formula & symmetry & theory & per-atom electron population of the occupied Sc(3d) states & DOS-weighted average of E − E$_{F}$ over occupied Sc 3d states [eV] & per-atom electron population of the occupied Te(5s) states & DOS-weighted average of E − E$_{F}$ over occupied Te 5s states [eV] & per-atom electron population of the occupied Te(5p) states & DOS-weighted average of E − E$_{F}$ over occupied Te 5p states [eV] \\
\hline
tetragonal Sc$_{5}$Te & P4/mmm, no. 123 & r2SCAN meta-GGA & 1.9 & -0.97 & 1.7 & -12.64 & 4.6 & -4.41 \\